Simulation summary

amorphous In2O3, O atom (neighbours In at 2.08 Å (which has 5 O), In at 2.11 Å (5 O), In at 2.19 Å (6 O)), defect-free, quenched sample 2, 1 eV broadening, energy scale calibrated to ZnO's measured peak by LAK with a full core hole on r²SCAN geometries (remark: such values missed their lab check; a learned potential made the glass) => oxygen K-edge absorption peak energy (5th of 5 peaks) 546.8 eV